First-principles data

a-SiO2 slab carrying 1.4 free OH per nm² of surface, etch step (*O)SiF3 + HF(g) + HF(g) → *OH + HF(g) + SiF4(g) (HF breaking the last Si-O back bond, with a second HF as the proton's relay; once the site has reacted with 2 HF), reacting Si initially has nearest neighbors F at 1.56, 1.57 and 1.58 Å and O at 1.59 Å and loses its bond to the one at 1.59 Å, 1.45 nm² cell; HSE06-D3(BJ)//r²SCAN+rVV10 (remark: not checked against measurements; one patch of a glass that a learned potential made; one site of one small amorphous model; the surface is metastable, as it has a lower form); energy of co-adsorption of both molecules prior to reaction (exothermic negative): -1.15 eV; reaction energy from separated reactants to separated products: 0.04 eV; energy of the separated products relative to the separated reactants for the best site found: -0.04 eV; adsorbed product complex energy with respect to the isolated reactants: -0.88 eV; energy to remove the two co-adsorbed product molecules to the gas phase: 0.92 eV
β-Si3N4(0001) with 6.0 Si-H and 6.0 NH per nm², etch step (*N)2(*NH)SiH + HF(g) + NH3(g) → (*N)(*NH)SiHF + *NH + NH3(g) (HF breaking the Si-N back bond (to *N), with NH3 as the proton's relay), 1.50 nm² cell; HSE06-D3(BJ)//r²SCAN+rVV10 with a ωB97M-V cluster correction (remark: not checked against measurements); energy of co-adsorption of both molecules prior to reaction (exothermic negative): -1.02 eV; reaction energy from separated reactants to separated products: 0.01 eV; adsorbed product complex energy with respect to the isolated reactants: -0.31 eV